Computed values

Task: estimate the optB88-vdW//rev-vdW-DF2 result for the reaction HI* → H* + I* on Ir(111) precovered with 1.9 hfac per nm² (1.61 nm² cell, hfac: hexafluoroacetylacetonate) (remark: not checked against measurements).
Answer: reaction energy at infinite separation of the adsorbed species -1.50 eV

Q: What does DFT-PBEsol give for a single Mg adatom on Pd(111)?
A: The shortest adatom–Pd bond length at the global-minimum site is 2.52 Å, the height above the topmost atom of the clean surface at the most stable adsorption site is 1.93 Å, the Bader partial charge at the energetically preferred site is 1.27 e, the absolute Hirshfeld spin moment of the adatom at its most stable site is 0.00 μB and the ΔE(hcp − fcc) is -0.027 eV.

Q: What does r²SCAN ΔSCF on r²SCAN+rVV10 geometries give for a C atom (in C5H2F6O2; bonded to H and 2 C) of reacted hexafluoroacetylacetone (enol) (inserted into a surface Si-Si bond) on Si(100)-(2×1), with one F on each dimer atom (coverage 0.85 per nm²) (remark: its lab check passed, but had no case like this; other products may be lower)?
A: The C 1s BE (vs. E_vac of the adsorbate-free surface, one-point calibration to experiment) is 290.37 eV.

Q: What does r²SCAN ΔSCF on r²SCAN+rVV10 geometries give for a C atom (in C5H12CuNO; bonded to H, O and 2 C) of the adsorbed product of the step O-H* + Cu(dmap)2 → O-Cu(dmap)* + Hdmap (dmap = 1-dimethylamino-2-propoxo) on (101) surface of α-cristobalite SiO2 with a single-silanol density of 4.9 nm⁻² (coverage 0.61 per nm²) (remark: its lab check passed, but had no case like this; the product may have lower forms)?
A: The C 1s BE (vs. E_vac of the adsorbate-free surface, one-point calibration to experiment) is 292.39 eV.

Task: estimate the RPBE result for the Nb vacancy on the Nb/Si-terminated (11-20) surface of C40 NbSi2 (ideal cut, lowest-energy termination) (remark: not checked against measurements; this ideal face wouldn't be stable in equilibrium).
Answer: effective formation energy at 300 °C relative to the stoichiometric bulk crystal 0.31 eV

Task: estimate the DFT-HSE06 result for a Hg_Al center in wurtzite aluminum nitride [P63mc] (charge +1, spin 1, about Cs symmetry, nucleus: N with 3 Al at 1.89 to 1.92 Å and 1 Hg at 2.26 Å, with the most spin, mean of 2 alike).
Answer: local p-channel spin population (PAW-sphere projection) 0.370 electrons

Task: estimate the r²SCAN+rVV10 result for a surface Co atom (bonded to H and 9 Co, and to O of the adsorbate; 0.1 Å above the adsorbate-free surface's top heavy atom) beside the adsorbed product of the step H2O → OH* + H* (H2O dissociates at a bond to H) on clean Co(0001) (coverage 1.19 per nm²) (remark: the product may have lower forms).
Answer: Co–H bond length 1.79 Å, shortest Co–Co bond length 2.43 Å, longest Co-Co bond distance 2.58 Å and Co(surface)-O(adsorbate) bond distance 2.02 Å

Q: What does BEEF-vdW on rev-vdW-DF2 geometries give for an ordered monolayer of the phosphonic acid C10H6F17O3P (R-PO(OH)2 → RPO3H* + H*, R = 1H,1H,2H,2H-perfluorodecyl, H* on a surface anion) on clean rutile TiO2 (110) surface (2.09 molecules per nm², 2 per cell) (remark: this kind of calculation missed its lab check; sensitive to the slab's thickness; such changes were mostly too negative)?
A: The ΔΦ (vacuum level shift, no band bending) is -0.01 eV.

Q: What does rev-vdW-DF2 give for Al(CH3CH(CH2)CH3)2(hfac) adsorbed on Al/Cu-terminated η2-CuAl(001) (axes b < c < a) (hfac: hexafluoroacetylacetonate) (remark: this method missed its lab check on binding energies)?
A: The Gibbs adsorption energy within the harmonic approximation at 200 °C and 10 Pa is -1.42 eV, the Gibbs adsorption energy within the harmonic approximation at 300 °C and 10 Pa is -1.08 eV and the Gibbs adsorption energy within the harmonic approximation at 400 °C and 10 Pa is -0.75 eV.

Q: What does PBE0-D3(BJ)/SMD//B3LYP-D4 give for the cleavage of the Ge-H bond of Ge(SiH3)3-H (a cluster model of SiGe) by OH⁻ with N(CH3)4⁺ in aqueous solution (3 further explicit waters, etchant at 1 mol/L, its parts already together, direct path with no adduct) (remark: this method missed its lab check; rough, as its top isn't a saddle; ωB97M-V's barriers for Ge and SiGe are far above those from measured etch rates)?
A: The Gibbs free energy barrier at 25 °C (largest rise from the reactants or any preceding minimum) is 121.8 kJ mol⁻¹ and the log10 k (Eyring, per bond, k in s⁻¹, 25 °C, 1 M preassociated etchant) is -8.5.

Task: estimate the r²SCAN on r²SCAN+rVV10 geometries result for the reaction Se-Se + H2O → Se-OH + H-Se of one molecule with one Se-Se bond in vitreous As2Se3 (mean over 3 typical bonds) (remark: the same calculation in r2SCAN+rVV10 missed its lab check on reaction energies; a learned potential made the glass; many such bonds gave no path).
Answer: ΔEr with respect to the isolated gas molecule and the empty glass host (exothermic if < 0) 1.31 eV

Q: What does LAK on r²SCAN geometries give for Ti-substituted 4H-SiC (P63mc, 2.78% of Si atoms replaced, dopant density 1.3×10²¹ cm⁻³) (periodic array of neutral dopants, site beside 4 C (quasi-cubic), at the undoped r2SCAN lattice, site symmetry 3m, no spin-orbit coupling) (remark: not checked against measurements; another form is close in energy, and other methods may prefer it; other states lie between the host-like edges)?
A: The computed lowest unoccupied minus highest occupied band energy in the doped supercell over the k-point set is 2.836 eV.

Q: What does RPBE//rev-vdW-DF2 give for CH3_ads → CH2_ads + H_ads on silicon-terminated Mo5Si3(110) (remark: the barrier may be too low, as DFT didn't follow the whole path)?
A: The forward activation barrier from the adsorbed reactant is 0.92 eV.

Task: estimate the DFT-r2SCAN result for the F_O defect in melt-quenched amorphous InGaZnO4 (quench rate: 270 K/ps) (at an O site originally bonded to Ga at 1.84 Å, Zn at 2.05 Å, In at 2.14 Å, Zn at 2.18 Å) (remark: a learned potential made the glass; not checked against measurements; one site in one model).
Answer: Fermi level, counted upwards from the conduction band minimum, at which the ion takes two electrons and parts into a neutral O vacancy and a distant ion (charge +1) 0.60 eV

Task: estimate the r²SCAN+rVV10 result for a zero-bias junction of w-Al0.67Sc0.33N(0001) with Ti-terminated TiN(111) on both sides (8 cation planes thick, ordered alloy with zigzag chains of the rarer cation, rock-salt TiN strained to fit the film, abrupt single-domain model, polarized from bottom to top, with one added N atom in the layer of cation plane 2 from the bottom, one per 55 Å², neutral cell, planes counted from the interface that the polarization points away from) (remark: not checked against measurements; the electrode is strained by up to 5.6%).
Answer: layer-projected DOS at the Fermi energy, cation layer 1 0.079 per eV per cation, layer-projected DOS at the Fermi energy, cation layer 2 0.0045 per eV per cation, layer-projected DOS at the Fermi energy, cation layer 3 0.00068 per eV per cation, layer-projected DOS at the Fermi energy, cation layer 4 8.9e-05 per eV per cation, layer-projected DOS at the Fermi energy, cation layer 5 0.00021 per eV per cation and layer-projected DOS at the Fermi energy, cation layer 6 0.00099 per eV per cation

Task: estimate the DFT-PBEsol result for the solute Sb on the (111) surface of Cu [Fm-3m] (unreconstructed, with the A step (close-packed, with a square microfacet), on the vicinal (557) surface with terraces 12.4 Å wide, one Sb per 7.6 Å of step, with Sb in place of a top-layer Cu atom in the terrace's middle).
Answer: z − z(unrelaxed terrace) 0.51 Å and nearest Sb–Cu separation 2.62 Å

Q: What does PBE0-D3(BJ)/SMD//B3LYP-D4 give for the aqueous oxidation of the Ge-Ge bond of GeH3-GeH3 (a cluster model of germanium) by ClO⁻ (3 further explicit waters, etchant at 1 mol/L, one-step oxidation) (remark: this method missed its lab check; the change with temperature is unreliable; only the oxidant's O transfer was searched, and its Cl transfer may be much faster; ωB97M-V's barriers for Ge and SiGe are far above those from measured etch rates)?
A: The common logarithm of the transition-state theory (TST) rate per bond per second in 1 molar etchant at 80 °C is -5.7.

Task: estimate the r²SCAN molecular dynamics result for one impact of a neutral 15 eV Ar atom on (110) face of tungsten, initially clean, with 14.2 O per nm² added (incident along the normal, on a line that passes 1.43 Å from O 1.2 Å above the top and 1.75 Å from O 1.2 Å above the top, slab at 0 K, depths below the host's highest atom, negative above it) (remark: one trajectory, not a mean).
Answer: shortest projectile–atom distance in the 64.6 fs snapshot 2.24 Å, shortest projectile–atom distance in the 77.4 fs snapshot 2.70 Å, shortest projectile–atom distance in the 89.4 fs snapshot 3.11 Å, shortest projectile–atom distance in the 101.3 fs snapshot 3.37 Å and shortest projectile–atom distance in the 113.1 fs snapshot 3.71 Å

Task: estimate the DFT-r2SCAN result for Sb substituting for Si at the coincidence interface of Si-terminated NiSi2(111) with Ti-terminated TiN(111) (one solute atom per 0.88 nm², matched at 7:12 surface cells, rotated by 10.9°, TiN strained by -2.8% and -2.8%) (remark: this method missed its lab check; an idealized interface, with no sites tried inside the TiN; the conductor would break within itself first).
Answer: Rice-Wang change in work of separation per solute atom, solute on the TiN fracture surface (negative if embrittling) -2.36 eV and areal change in work of separation caused by the solute (negative if embrittling), solute on the TiN fracture surface -0.43 J/m^2

Q: What does transition-state theory on r²SCAN+rVV10 give for the reaction Si-O + CH3OH → Si-OCH3 + H-O of one molecule with one Si-O bond in phosphosilicate glass with one P to eight Si (modelled as Si32P4O74) (at one 1.61 Å bond picked as typical, with the attacked Si bonded to 4 O, and the leaving O to 2 Si at an angle of 132° to the bond) (remark: not checked against measurements; the glass is a bond-switching model; no tunnelling or back reaction)?
A: The base-10 logarithm of the ZPE-inclusive rate prefactor in s⁻¹ at 25 °C is 12.5, the intrinsic rate constant at 400 °C with the molecule in place at the bond (log10 of the value in s⁻¹) is -5.6, the log10(r/s⁻¹) for the per-bond rate r at 400 °C and an equilibrium gas pressure of 1 bar is -9.3, the base-10 logarithm of the ZPE-inclusive rate prefactor in s⁻¹ at 400 °C is 11.8, the intrinsic rate constant at 900 °C with the molecule in place at the bond (log10 of the value in s⁻¹) is 1.5 and the log10(r/s⁻¹) for the per-bond rate r at 900 °C and an equilibrium gas pressure of 1 bar is -3.7.

Q: What does HSE06 on r²SCAN+rVV10 geometries give for tetragonal (P42/nmc) Hf0.5Zr0.5O2 with Sc on 6.25% of the cation sites and P on 6.25% of the cation sites (stress-free, one quasi-random Hf14Zr14Sc2P2O64 cell) (remark: not checked against measurements; the tetragonal cell is distorted, and is tetragonal only on average)?
A: The computed band gap Eg (counting any defect levels) is 5.8 eV.

Q: What does r²SCAN + one-dimensional multiphonon theory with HSE06 coupling give for the V_O–V_O pair in HfZrO4 (HZO) [Pc] (on the O site with 2 Hf + 2 Zr neighbours at a mean 2.19 Å and the O site with 2 Hf + 2 Zr neighbours at a mean 2.19 Å, net spin 1 μB at charge -1 and 0 μB at charge -2, in a metastable form at charge -2) (remark: one charge is never the lowest (negative U); such values missed their lab check badly, and real capture can be far faster)?
A: The direct multiphonon electron capture cross-section at room temperature, charge state -1 is 2.8e-18 cm².

Task: estimate the DFT-r2SCAN result for intermetallic Ni2Al3 [P-3m1] (D513 structure, in tension along [10-10], other stresses relaxed).
Answer: volume change at 15% tensile strain 7.4 %, volume change at 17.5% tensile strain 8.3 %, volume change at 20% tensile strain 8.9 % and volume change at 22.5% tensile strain 9.3 %

Q: What does DD-PBE0 on HSE06 geometries give for the Y_Zr–F_O pair in monoclinic zirconia (charge -1, spin 1/2, on the O site with 3 Zr at a mean 2.09 Å, about C1 symmetry, nucleus: F with 2 Zr at 2.18 to 2.24 Å, 1 Y at 2.24 Å and 1 O at 2.51 Å, part of the defect, 2.18 Å from the atom with the most spin)?
A: The isotropic part of the fluorine-19 hyperfine coupling is 6.54 MHz, the axial component b of the fluorine-19 hyperfine interaction (A∥ = a_iso + 2b) is 7.21 MHz and the Voronoi atomic spin population ρ is 0.011 electrons.

Task: estimate the LDA on PBEsol geometries result for randomly placed In atoms on Si sites in CoSi2 [Fm-3m] (2.9 per 100 lattice sites, or 4% of the Si sites).
Answer: density of states at the Fermi level 0.37 states/(eV atom)

Q: What does ωB97M-V//r²SCAN+rVV10 give for AsH3 adsorbed on fluorinated bixbyite In2O3(111), with 3.4 bridging F per nm² (coverage 0.56 per nm², intact) (remark: not checked against measurements)?
A: The adsorption energy, negative when adsorption is favourable is -0.70 eV.

Q: What does BEEF-vdW on rev-vdW-DF2 geometries give for an ordered monolayer of the carboxylic acid C12H22O2 (R-COOH → RCOO* + ½ H2, R = undec-10-enyl) on clean TiN(100) surface (4.48 molecules per nm², 2 per cell) (remark: not checked against measurements)?
A: The SAM formation energy per molecule vs the unfunctionalized surface and gas-phase precursor (negative if exothermic) is -2.80 eV and the substrate workfunction (WF) before SAM deposition is 3.14 eV.

Q: What does RPBE give for molybdenum on the Al sublattice at the Σ5 (310)[001] symmetric tilt grain boundary in L1₂-ordered Al3Sc (0.95 solute atoms per nm²) (remark: not checked against measurements)?
A: The most-stable-site segregation energy, bulk Al3Sc same-site reference, negative when bound is -1.38 eV.

Q: What does DFT-r2SCAN give for a near-interface Si dangling bond backed by three N, Si3N4 on the polar faces of Al0.25Ga0.75N (5.1 Å into the amorphous Si3N4 from interface 2, the N face, (000-1), of Al0.25Ga0.75N against Si3N4, total charge 0, reaction: Si• + NH3 → Si-NH2 + H) (remark: one path at one site in one model; the bonds that change differ from those named; not checked against measurements)?
A: The reverse activation energy is 0.21 eV.

Task: estimate the DFT-r2SCAN result for R3m InGaZnO4 with 11.1% of the Zn atoms replaced by Pb (1.4×10²¹ cm⁻³) (crystal with Ga and Zn in separate layers, periodic array of neutral dopants, at the undoped r2SCAN lattice, no spin-orbit coupling) (remark: not checked against measurements; the conduction band edge is ill-defined).
Answer: shift of the lowest split CBM level upon doping -0.956 eV, Bloch spectral weight of the lowest-lying level of the split CB edge 45 %, shift with doping of the next-to-lowest level of the split conduction band minimum (CBM) 0.588 eV and Bloch spectral weight of the next-to-lowest level of the split CB edge 53 %

Task: estimate the r²SCAN-D4/SMD//B3LYP-D4 result for the reaction of H3PO4 with SiF3–OSi(OH)3 (model compound for SiO2) that cleaves the Si–O linkage in aqueous solution (2 further explicit waters, etchant at 1 mol/L, associative path) (remark: this method missed its lab check; the vibrations don't confirm a saddle).
Answer: TS4 Gibbs energy ΔG referenced to the separate reactants at 25 °C (Si–O bond rupture) 36.3 kJ mol⁻¹

Q: What does DFT-r2SCAN give for a Mn_Ga center in 3C-gallium phosphide (net spin 4 μB at charge 0 and 5 μB at charge -1) (remark: such barriers missed their lab check, and real ones can be far lower)?
A: The Marcus barrier for hole capture in charge state -1 is 0.11 eV.